Q: What does vdW-DF2 give for Ru substituting for Zn (site 3 of 3) in alpha-Zn3P2 (P42/nmc) (1 in 24) (remark: doubtful: it includes the strain energy of another functional's geometry)?
A: The ΔE_sub is 1.6 eV.

Q: What does MS-B86bl give for a substitutional Pt impurity at the Pd site (PtPd) in a sheet of FePd2O6 (sublattice concentration 1/8)?
A: The DOS within ~0.4 eV of E_F is 0.193 states/eV per atom, the near-E_F spin polarization is -94.32 %, the total magnetic moment per cell is 8 Bohr magnetons and the largest local spin magnetic moment μ_spin is 1.851 Bohr magnetons.

Task: estimate the HSE06 result for a substitutional Te impurity at the Sb site (TeSb) in In2Al2As3Sb (P3m1) (sublattice concentration 1/4).
Answer: theoretical width of the largest electronic gap close to E_F 0.871 eV and theoretical ε(lowest unoccupied) − ε(highest occupied) 0.000 eV

Task: estimate the r2SCAN result for Al2Ga4N2P3As (P1).
Answer: E_form -0.5 eV per atom

Q: What does HSE06 give for a neutral missing O atom (VO) (site 5 of 10) in MgZrTiO5 (Cm) (supercell size: 48 atoms, reference: pure elements)?
A: The formation energy E_f is 5.7 eV.

Q: What does PBEsol give for the (001) surface of Hf4AuS8 (F-43m) (5.2 Å film)?
A: The mean nearest-neighbor separation is 2.424 Å, the film thickness measured between the outermost atomic centers is 2.942 Å and the minimum interatomic distance is 2.405 Å.

Q: What does HSE06 give for Mg5Pb3S4Se2Te2 (I4mm)?
A: The DOS within ~0.4 eV of E_F is 0.023 states/eV per atom.

Task: estimate the LAK result for Rb2TeCl4I2 (I4/m) (remark: doubtful: it includes the strain energy of another functional's geometry).
Answer: E_form -1.4 eV per atom